Calculated properties

formula & symmetry & system & functional & remark & result \\
\hline
HfZrO₄ (HZO) & Pc & scandium–strontium complex (Sc_Hf–Sr_Hf), modeled as an ordered alloy & PBE0 & - & pairing energy for Sc_Hf (q = 0) + Sr_Hf (q = 0) -> (Sc_Hf-Sr_Hf) (q = 0) (energy released on pairing) 0.72 eV; pairing energy for Sc_Hf (q = -1) + Sr_Hf (q = 0) -> (Sc_Hf-Sr_Hf) (q = -1) (energy released on pairing) 0.57 eV; pairing energy for Sc_Hf (q = -1) + Sr_Hf (q = -2) -> (Sc_Hf-Sr_Hf) (q = -3) (energy released on pairing) -0.26 eV \\
ZnO (zinc(II) oxide) & - & aluminum–copper complex (Al_Zn–Cu_Zn) & PBE0 & - & pairing energy for Al_Zn (q = +1) + Cu_Zn (q = 0) -> (Al_Zn-Cu_Zn) (q = +1) (energy released on pairing) 0.10 eV \\
GaAs (gallium(III) arsenide) & - & tin–vacancy complex (Sn_Ga–Vac_As) & hybrid DFT (HSE06) & Sn_Ga–v_As can rearrange into a lower defect; v_As can rearrange into a lower defect & pairing energy for Fermi energy at the valence band edge (energy released on pairing) 0.55 eV; pairing energy for Fermi energy at mid-gap (energy released on pairing) 0.78 eV; pairing energy for neutral pair from neutral constituents (energy released on pairing) 1.72 eV \\
InGaZnO₄ (IGZO) & P2/m & aluminum–vacancy complex (Al_Ga–Vac_Ga), modeled as an ordered alloy & hybrid DFT (HSE06) & Al_Ga–v_Ga can rearrange into a lower defect; v_Ga(-2) can rearrange into a lower defect; v_Ga can rearrange into a lower defect & pairing energy for Al_Ga (q = 0) + Vac_Ga (q = -2) -> (Al_Ga-Vac_Ga) (q = -2) (energy released on pairing) 0.11 eV \\
rutile stannic oxide & P4₂/mnm & vacancy–vacancy complex (Vac_O–Vac_Sn) & DFT (r2SCAN) & the host may rearrange around v_O–v_Sn(+1); v_O–v_Sn can rearrange into a lower defect; the host may rearrange around v_Sn(-1); v_Sn can rearrange into a lower defect & pairing energy for Vac_O (q = +2) + Vac_Sn (q = -1) -> (Vac_O-Vac_Sn) (q = +1) (energy released on pairing) 3.04 eV \\
β-Ga2O3 & C2/m & In on Ga's site next to Ti on Ga's site & hybrid DFT (HSE06) & - & pairing energy for In_Ga (q = 0) + Ti_Ga (q = +1) -> (In_Ga-Ti_Ga) (q = +1) (energy released on pairing) 0.03 eV; pairing energy for In_Ga (q = 0) + Ti_Ga (q = 0) -> (In_Ga-Ti_Ga) (q = 0) (energy released on pairing) 0.01 eV \\
zinc-blende GaP & F-43m & Cd on Ga's site next to S on P's site & hybrid DFT (HSE06) & - & pairing energy for Cd_Ga (q = -1) + S_P (q = +1) -> (Cd_Ga-S_P) (q = 0) (energy released on pairing) 0.72 eV \\
m-hafnium dioxide & - & magnesium–tin complex (Mg_Hf–Sn_Hf) & PBE0 & - & pairing energy for Mg_Hf (q = 0) + Sn_Hf (q = 0) -> (Mg_Hf-Sn_Hf) (q = 0) (energy released on pairing) 0.30 eV; pairing energy for Mg_Hf (q = -2) + Sn_Hf (q = 0) -> (Mg_Hf-Sn_Hf) (q = -2) (energy released on pairing) 0.06 eV; pairing energy for Mg_Hf (q = -2) + Sn_Hf (q = -2) -> (Mg_Hf-Sn_Hf) (q = -4) (energy released on pairing) -0.44 eV \\
β-silicon nitride & - & boron–phosphorus complex (B_Si–P_Si) & hybrid DFT (HSE06) & - & pairing energy for B_Si (q = 0) + P_Si (q = +1) -> (B_Si-P_Si) (q = +1) (energy released on pairing) 0.21 eV; pairing energy for B_Si (q = -1) + P_Si (q = +1) -> (B_Si-P_Si) (q = 0) (energy released on pairing) 0.71 eV; pairing energy for B_Si (q = -1) + P_Si (q = -1) -> (B_Si-P_Si) (q = -2) (energy released on pairing) -0.11 eV \\
MgO (magnesia) & - & hydrogen–hydrogen complex (Hᵢ–Hᵢ) & DFT (r2SCAN) & - & pairing energy for Hᵢ (q = +1) + Hᵢ (q = +1) -> (Hᵢ-Hᵢ) (q = +2) (energy released on pairing) -0.35 eV; pairing energy for Hᵢ (q = -1) + Hᵢ (q = +1) -> (Hᵢ-Hᵢ) (q = 0) (energy released on pairing) 2.49 eV; pairing energy for Hᵢ (q = -1) + Hᵢ (q = -1) -> (Hᵢ-Hᵢ) (q = -2) (energy released on pairing) -0.04 eV \\
α-quartz silicon dioxide & - & carbon–sulfur complex (C_Si–S_O) & PBE0 & C_Si–S_O can rearrange into a lower defect; the host may rearrange around C_Si–S_O(+2) & pairing energy for C_Si (q = +1) + S_O (q = +1) -> (C_Si-S_O) (q = +2) (energy released on pairing) 1.84 eV \\
AlN (aluminum nitride) & - & gallium–oxygen complex (Ga_Al–O_N) & DFT (r2SCAN) & - & pairing energy for Ga_Al (q = 0) + O_N (q = +1) -> (Ga_Al-O_N) (q = +1) (energy released on pairing) 0.00 eV; pairing energy for Ga_Al (q = 0) + O_N (q = -1) -> (Ga_Al-O_N) (q = -1) (energy released on pairing) 1.26 eV \\
h-BN & P63/mmc & C on N's site next to interstitial H & DFT (r2SCAN) & C_N–H_i(-2) is lower with its parts further apart & pairing energy for C_N (q = -1) + Hᵢ (q = -1) -> (C_N-Hᵢ) (q = -2) (energy released on pairing) -0.73 eV \\
3C-SiC & F-43m & Al on Si's site next to a vacancy of Si & DFT (r2SCAN) & Al_Si–v_Si can rearrange into a lower defect; v_Si can rearrange into a lower defect & pairing energy for Al_Si (q = -1) + Vac_Si (q = -1) -> (Al_Si-Vac_Si) (q = -2) (energy released on pairing) -0.53 eV \\
zinc-blende GeSi & F4̄3m & phosphorus–vacancy complex (P_Si–Vac_Ge), modeled as an ordered alloy & hybrid DFT (HSE06) & P_Si–v_Ge(0) can rearrange into a lower defect; P_Si(+1) can rearrange into a lower defect; v_Ge(-1) can rearrange into a lower defect & pairing energy for P_Si (q = +1) + Vac_Ge (q = -1) -> (P_Si-Vac_Ge) (q = 0) (energy released on pairing) 1.15 eV \\
hafnon (hafnium orthosilicate) & - & fluorine–vacancy complex (F_O–Vac_Hf) & hybrid DFT (HSE06) & v_Hf(-4) may not be converged & pairing energy for Fermi energy at mid-gap (energy released on pairing) 2.50 eV \\
α-quartz germanium oxide & P3₁21 & fluorine–yttrium complex (F_O–Y_Ge) & PBE0 & the host may rearrange around F_O–Y_Ge(+2); Y_Ge can rearrange into a lower defect; the host may rearrange around Y_Ge(+1) & pairing energy for F_O (q = +1) + Y_Ge (q = +1) -> (F_O-Y_Ge) (q = +2) (energy released on pairing) 0.91 eV \\
GaN (gallium(III) nitride) & - & cadmium–hydrogen complex (Cd_Ga–Hᵢ) & hybrid DFT (HSE06) & - & pairing energy for Cd_Ga (q = -1) + Hᵢ (q = +1) -> (Cd_Ga-Hᵢ) (q = 0) (energy released on pairing) 1.17 eV \\
monoclinic zirconium oxide & P2₁/c & magnesium–yttrium complex (Mg_Zr–Y_Zr) & hybrid DFT (HSE06) & the host may rearrange around Mg_Zr–Y_Zr(+1); the host may rearrange around Mg_Zr(+1) & pairing energy for Mg_Zr (q = +1) + Y_Zr (q = 0) -> (Mg_Zr-Y_Zr) (q = +1) (energy released on pairing) 0.87 eV \\
CuAu-I ordered As₂GaIn & - & sulfur–sulfur complex (S_As–S_As), modeled as an ordered alloy & DFT (r2SCAN) & - & pairing energy for S_As (q = +1) + S_As (q = +1) -> (S_As-S_As) (q = +2) (energy released on pairing) -0.24 eV \\
2H-tungsten diselenide & - & vacancy–vacancy complex (Vac_Se–Vac_W) & DFT (r2SCAN) & the host may rearrange around v_Se–v_W(-2) & pairing energy for Vac_Se (q = 0) + Vac_W (q = -2) -> (Vac_Se-Vac_W) (q = -2) (energy released on pairing) 1.65 eV \\
alpha-aluminium oxide & R3̄c & carbon–gallium complex (C_O–Ga_Al) & PBE0 & - & pairing energy for C_O (q = 0) + Ga_Al (q = 0) -> (C_O-Ga_Al) (q = 0) (energy released on pairing) 0.30 eV \\
Si (silicon) & - & arsenic–vacancy complex (As_Si–Vac_Si) & hybrid DFT (HSE06) & - & pairing energy for Fermi energy at the valence band edge (energy released on pairing) 0.60 eV; pairing energy for Fermi energy at mid-gap (energy released on pairing) 1.23 eV; pairing energy for neutral pair from neutral constituents (energy released on pairing) 1.81 eV \\
bixbyite indium sesquioxide & Ia3̄ & fluorine–magnesium complex (F_O–Mg_In) & hybrid DFT (HSE06) & - & pairing energy for Fermi energy at mid-gap (energy released on pairing) 0.68 eV; pairing energy for Fermi energy at the conduction band edge (energy released on pairing) 0.68 eV; pairing energy for neutral pair from neutral constituents (energy released on pairing) 2.52 eV \\
bixbyite yttrium(III) oxide & - & vacancy–vacancy complex (Vac_O–Vac_Y) & hybrid DFT (HSE06) & - & pairing energy for Fermi energy at mid-gap (energy released on pairing) 2.82 eV; pairing energy for Fermi energy at the conduction band edge (energy released on pairing) 0.02 eV; pairing energy for neutral pair from neutral constituents (energy released on pairing) 6.01 eV \\
anatase TiO2 & I41/amd & Mg on Ti's site next to Nb on Ti's site & hybrid DFT (HSE06) & the host may rearrange around Mg_Ti–Nb_Ti(+2); the host may rearrange around Mg_Ti(+2) & pairing energy for Fermi level at the host's own trapped hole's level (energy released on pairing) -0.05 eV \\
molybdenite (molybdenum(IV) sulfide) & P6₃/mmc & nitrogen–vacancy complex (N_S–Vac_Mo) & hybrid DFT (HSE06) & N_S–v_Mo(-1) can rearrange into a lower defect; N_S–v_Mo can rearrange into a lower defect & pairing energy for Fermi energy at mid-gap (energy released on pairing) 0.10 eV \\